* TaNbO5 (space group P21/m), at 8 GPa: DFT-PBEsol m_e* 0.53 m0